compound  method  N–H distance in the transition state, breaking bond [Å]  length of the forming H-O bond in the transition state [Å]  magnitude of the imaginary vibrational wavenumber at the saddle point, slab kept rigid [cm-1]  net charge on the adsorbate at the saddle point (Bader partitioning) [e]  ZPE difference between transition state and initial state [eV]
the reaction NH2* + O* → NH* + OH* on Hf/N-terminated HfN(100)  rev-vdW-DF2  1.38  1.20  1117  -1.67  -0.17